Task: estimate the DFT (r2SCAN) result for Pt₂MgB in P6₂22, hexagonal.
Answer: CIE L* 75, CIELAB red-green coordinate a* 4, b* 0.00 and CIE 1976 a,b chroma 4

Q: What does DFT (r2SCAN) give for Pt₄MgCa₂Sb₃ in P-4m2, tetragonal?
A: The CIE L* is 74, the CIELAB red-green coordinate a* is -3, the b* is 10 and the CIE 1976 a,b chroma is 11.

Q: What does DFT (r2SCAN) give for Hf₅Si₃ in I4/mcm, tetragonal?
A: The CIE L* is 74, the CIELAB red-green coordinate a* is -1, the b* is 2 and the CIE 1976 a,b chroma is 2.

Q: What does DFT (r2SCAN) give for Ga₄La₉ in I4/m, tetragonal?
A: The CIE L* is 83, the CIELAB red-green coordinate a* is 0.00, the b* is 0.00 and the CIE 1976 a,b chroma is 0.00.